Simulation summary

formula  space group  method  bulk modulus [GPa]
NaLiZnSe2  P3m1  DFT-PBEsol  36